Calculated properties

- an N vacancy with added O near the interface of Si3N4 on the polar faces of GaN, 1.4 Å into the GaN from interface 1, the Ga face, (0001), of GaN against Si3N4: HSE (remark: one site in one model; not checked against measurements) detachment energy of oxygen as a free atom, with the charge state staying at +1 7.79 eV, binding energy with respect to free atomic oxygen (positive if favorable) for a Fermi level at the GaN valence band edge 6.90 eV, binding energy relative to an isolated O atom with the Fermi level at midgap of GaN (positive = bound) 7.79 eV